DFT results

Crystal & Space group & Case & Method & Result \\
\hline
ordered AlP₀.₂Sb₀.₈ & I4̄ & (001) plane strained biaxially by -2.4% & PBEsol & lowest Γ-point phonon frequency excluding acoustic modes (imaginary reported as negative) 77.33 cm⁻¹; lattice thermal conductivity at 300 K, averaged over x, y and z 21.86 W m-1 K-1; in-plane (⊥ c) lattice thermal conductivity at 300 K 21.20 W m-1 K-1; κL along the c axis at 300 K 23.19 W m-1 K-1; Tr(κL)/3 at 300 K with zero isotopic mass variance 22.11 W m-1 K-1 \\
Cu₂Ni & I4/mmm & [110] axis strained uniaxially by -1.6% & PET-OMAD-S (machine-learned potential) & lowest Γ-point phonon frequency excluding acoustic modes (imaginary reported as negative) 149.9 cm⁻¹ \\
Ga4P3As & R3m & - & PBEsol & lowest Γ-point phonon frequency excluding acoustic modes (imaginary reported as negative) 55.89 cm⁻¹; lattice thermal conductivity at 300 K, averaged over x, y and z 40.18 W m-1 K-1; in-plane (⊥ c) lattice thermal conductivity at 300 K 45.57 W m-1 K-1; Tr(κL)/3 at 300 K with zero isotopic mass variance 41.90 W m-1 K-1 \\
Cu₂Sc₃Zn & P4/mmm & uniaxial strain ∥ [110]: +1%, transverse dimensions constant & HSE06 & lowest Γ-point phonon frequency excluding acoustic modes (imaginary reported as negative) 101.3 cm⁻¹ \\
famatinite (Cu₃S₄Sb) & - & - & r2SCAN & lowest Γ-point phonon frequency excluding acoustic modes (imaginary reported as negative) 73.20 cm⁻¹ \\
ordered Mg₀.₅Cd₁.₅Pd & P6/mmm & at the lattice parameters of MgPd₂Zn₃ & r2SCAN & lowest Γ-point phonon frequency excluding acoustic modes (imaginary reported as negative) -108.1 cm⁻¹ \\
ordered InP₀.₂₅Sb₀.₇₅ & R3m & -4.5% biaxial (0001) strain at constant perpendicular cell length & PBEsol & lowest Γ-point phonon frequency excluding acoustic modes (imaginary reported as negative) 20.31 cm⁻¹ \\
B₂CrV & Amm2 & pressurized to 5 GPa & PBEsol & lowest Γ-point phonon frequency excluding acoustic modes (imaginary reported as negative) 282.8 cm⁻¹ \\